Calculated properties

Formula; Space group; Functional; Highest long-lived on-site d-electron moment in the paramagnetic (PM) phase [Bohr magnetons]; Largest instantaneous d-shell moment m_inst [Bohr magnetons]; Quasiparticle mass renormalisation
TiMo2S4Se2; P-3m1; PBEsol+DMFT; 0.145; 1.819; 1.115